DFT results

formula  space group  case  method  remark  result
B6C  R-3m  -  GGA-PBEsol  doubtful: the average over energy may be far from the value at the Fermi level itself, and can even change the other way  average DOS within approximately ±0.4 eV of the Fermi level 0.157 states/eV per atom
Hf2Mn3Fe  P63/mmc  (10-10) surface plane, slab thickness = 8.3 Å  r²SCAN  doubtful  average nearest-neighbor distance ⟨dNN⟩ 2.617 angstrom; vertical distance between the film's topmost and bottommost nuclei 7.385 angstrom; shortest nearest-neighbor distance 2.492 angstrom
TiPtCuAl  F-43m  (110) surface plane, slab thickness = 4.3 Å  PBEsol+DMFT  -  largest paramagnetic-state d-shell local moment at long times 0.373 μB; largest instantaneous d-shell magnetic moment 1.654 μB; quasiparticle mass renormalisation 1.256
ZrCl2I2  P2/c  S-on-Cl substitution (S_Cl), 1 of 12 replaced  rVV10  -  ΔE_sub 1.99 eV
Cd3O2S  Cc  (010) surface plane, slab thickness = 17.0 Å  HSEsol  -  ionisation energy 6.56 eV
TaVCo10Cu4  Cmmm  -  r²SCAN  doubtful  average DOS within approximately ±0.4 eV of the Fermi level 0.782 states/eV per atom; spin polarization near EF -59.72 %; largest atomic spin magnetic moment 1.672 μB; ΔE_mix vs. I4/mmm VCo5Cu2 and I4/mmm TaCo5Cu2 18.42 meV atom⁻¹
AgAuS2  P-1  Zn-on-Ag substitution (Zn_Ag), 1 of 9 replaced  HSE  doubtful: it includes the strain energy of another functional's geometry  ΔE_sub -0.20 eV
ordered Ba0.5Ca0.5O  Pnma  (010) surface plane, slab thickness = 7.3 Å  HSE  -  surface energy per unit area 0.85 J m-2